trigonal B₁₄As₃P₁₁ (No. 156) by HSE06 with spin-orbit coupling => computed band gap 1.26 eV
tetragonal ZnRh₂Fe (No. 123) by r2SCAN => computed band gap 0.00 eV